Calculated properties

Compound; Space group; Functional; Computed Eg (direct) [eV]
Ca4P2ClI; R-3m; r2SCANh+SOC; 2.766